{"formula": "Na4KCl5", "sg": "No. 166", "xc": "r²SCAN", "electron effective mass [mₑ]": 0.43}
{"formula": "ditellurium bromide", "sg": "No. 62", "xc": "r2SCAN+rVV10", "electron effective mass [mₑ]": 0.49}